Calculated properties

- lanthanum lutetium oxide (LaLuO3) [R-3], (0001) surface plane, d_slab = 10.2 Å: HSE06 surface energy 0.96 J/m2
- GdSr2O4(100) surface [Pbam], d_slab = 9.2 Å: r2SCAN ionization energy 5.21 eV
- GaIr2Sr2Ge [P4mm], indium on the germanium site (In_Ge), site fraction 1/4: r2SCAN lattice parameter a 4.345 Å, c lattice constant 7.574 Å, average nearest-neighbor distance at the 4-coordinate dopant site 2.707 Å, per-atom volume change ΔV/V0 2.203 %
- CaAuAl [Pnma]: HSE06 electronic density of states near the Fermi level (within about 0.4 eV) 0.341 states/eV per atom
- stibnite (antimony trisulfide), molybdenum on the antimony site (Mo_Sb) (5-fold site), site fraction 1/16: TASK net spin magnetic moment per cell 3 Bohr magnetons, max. atomic spin moment ms 2.534 Bohr magnetons
- Pt3TaMg2 [P4/mmm]: HSE06 electronic density of states near the Fermi level (within about 0.2 eV) 0.330 states/eV per atom
- Ir6CrTi [P-6m2]: r2SCAN (remark: doubtful: a missing or small moment may come from starting with too little spin, or none) electronic density of states near the Fermi level (within about 0.4 eV) 0.563 states/eV per atom
- TiAl3-type Pd3In [I4/mmm], Bi substituting for Pd (site 2 of 2), 1 in 24: PBEsol electronic density of states near the Fermi level (within about 0.4 eV) 0.477 states/eV per atom
- NbTiC [R3m]: PBEsol formation energy per atom -0.61 eV atom⁻¹
- Ti3AlC2 [P63/mmc], Pb substituting for Ti (6-fold site), 1 in 24: LDA electronic density of states near the Fermi level (within about 0.4 eV) 0.319 states/eV per atom
- PdPt2Fe3, thin film exposing the (101) face, thickness ≈ 10 Å, indexed as {301} in the underlying tetragonal cell: r2SCAN magnetization M 1.81 μB/atom
- AlGa2BAs4(010) surface [Cm], d_slab = 7.7 Å: r2SCAN+rVV10 theoretical band gap 1.03 eV
- enargite-type Cu3SbS4, chromium on the antimony site (Cr_Sb), site fraction 1/4: HSE12 net spin magnetic moment per cell 1.178 Bohr magnetons, max. atomic spin moment ms 2.530 Bohr magnetons
- delta-Al3Ni2 [P-3m1]: LDA electronic density of states near the Fermi level (within about 0.4 eV) 0.288 states/eV per atom
- Zn4SSe3 [Cm], (010) surface, 7.9 Å film: BEEF-vdW electron affinity 4.04 eV
- RuWNbTa(110) surface [F-43m], d_slab = 9.0 Å: TASK electronic density of states near the Fermi level (within about 0.2 eV) 0.658 states/eV per atom